Computed values

| formula | symmetry | system | functional | remark | result |
|---|---|---|---|---|---|
| BiNb | I41md | (001) in-plane biaxial strain of -0.8% | PET-MAD-S 1.6 (machine-learned potential) | without LO-TO splitting | highest Γ-point phonon frequency 229 cm-1 |
| PbBi | P-6m2 | - | TPSS | doubtful: it includes the strain energy of another functional's geometry | ΔE (vs. C2/m phase) -113.3 meV per atom |
| CaCu5-type lanthanum pentanickel | P6/mmm | at 16 GPa | vdW-DF | doubtful: the smearing may have much effect on the result | magnetization M 0.04 μB per atom |
| Ga3InSe3S | P3m1 | under uniaxial strain of +3% in the [1-100] direction | PBE+D3(BJ) | without LO-TO splitting | highest Γ-point phonon frequency 296 cm-1 |
| ordered Ge0.5Si0.5O2 | C2 | - | SevenNet-l3i5 (machine-learned potential) | - | formation energy from the elements -2.20 eV/atom |
| SrCaPt6O8 | Pm-3 | - | PBE | - | average volume per atom 12.7 Å3/atom |
| Mo2W2S5Se3 | - | two-dimensional crystal, uniaxial strain of +2.4% in the sheet plane, transverse to the shortest primitive vector | HSE06@PBE | doubtful | EA 3.50 eV |
| HfZn2GeO6 | R3 | - | GW (G0W0@PBE) | - | calculated band-gap energy 4.80 eV |
| NbZrO4 | P-4m2 | (001) in-plane biaxial strain of +0.75% | PBEsol | - | strain energy 2.040 meV per atom; direction-averaged in-plane stress σip (positive for tension) 4.404 GPa |
| PbHfSi2O8 | Pmmm | - | revPBE | doubtful: it includes the strain energy of another functional's geometry | formation energy from the elements -1.87 eV/atom |
| CuLiSb | P63mc | - | PET-OMAD-S (machine-learned potential) | - | bulk modulus K 66 GPa |
| PbSnO3 | P4mm | - | PW91 | doubtful: it includes the strain energy of another functional's geometry | formation energy from the elements -1.32 eV/atom |
| Cr2FeGe2O8 | P21/c | - | PBE+U | - | max. atomic spin moment ms 3.740 μ_B |
| Co2NiCu2Al5 | P4mm | +1.5% biaxial strain in the (001) plane | PBEsol | - | average volume per atom 12.1 Å3/atom |
| HfTiGe2Si2 | F222 | +1.2% biaxial strain in the (001) plane | PBEsol | - | calculated band-gap energy 0.00 eV |
| petedunnite (CaZnSi2O6) | C2/c | +1.5% shear strain between [100] and [010] | AM05 | - | calculated band-gap energy 4.29 eV |
| GaInAsSb | Pmm2 | at the lattice parameters of InGaPSb | PBEsol | - | softest optical mode frequency at q = 0 (negative if unstable) 35.28 cm-1 |
| PtZrSi | Pnma | - | r2SCAN | - | formation energy from the elements -1.24 eV/atom |
| ordered Mg0.8Cd0.2O | Immm | at 4 GPa | PBEsol | - | maximum distance from Mg to its first-shell neighbors 2.194 angstrom; relative volume change -2.414 % |
| ordered In0.5Ga0.5N | P3m1 | under uniaxial strain of +1.5% in the [1-100] direction | LDA | - | reciprocal of the direction-averaged inverse hole effective mass 0.194 m₀; strain energy 1.760 meV per atom; uniaxial normal stress (compression negative) 2.846 GPa |
| NbY3O7 | Cmmm | at 10 GPa | HSE06@PBE | - | calculated Eg^dir 4.778 eV |
| SnK2GeCl6 | P4/mmm | - | PBEsol | - | average volume per atom 30.3 Å3/atom |
| TaMoSe4 | P-6m2 | - | PBE+D3(BJ) | - | density of states N(E) averaged over approximately EF ± 0.2 eV 0.439 states/eV per atom |
| Mo2W5N7 | P-6m2 | at 4 GPa | PBEsol | - | calculated band-gap energy 0.00 eV |